{"formula": "silanol-terminated SiO₂ (α-cristobalite, (101) face) with 4.9 single ≡Si–OH sites per nm²", "case": "C atom (in C7H5O2Ru; bonded to H, 2 C and Ru; one of 5 alike) of the adsorbed product of the step O-H* + RuCpEt(CO)2 → O-Ru(C5H5)(CO)2* + C2H6, adsorbed at a surface density of 0.61 × 10¹⁴ per cm²", "xc": "r2SCAN on r2SCAN+rVV10 geometries", "remark": "the product may have lower forms", "Bader charge on C in the ground state [e]": -0.11, "atoms-in-molecules (AIM) charge on C with the core vacancy present and its charge counted [e]": -1.21, "adsorbate's uptake of Bader electrons in response to core ionisation (overstates the charge transfer)": 0.14, "range (max − min) of C 1s shifts over like atoms in the initial-state approximation [eV]": 0.46}